DFT results

At the r2SCAN level, aluminum incorporated on the silicon sublattice neighboring arsenic incorporated on the silicon sublattice in α-quartz O₂Si (in its lowest form at each charge) (remark: the pair may not be bound; not checked against measurements) shows an ε(0/2-) − Ev of 4.54 eV, a shift per unit pressure of the (0/-2) defect level measured from the valence band edge, ET − EV of 64 meV/GPa and a d(EC − ET)/dp, 0/-2 level of 29 meV/GPa.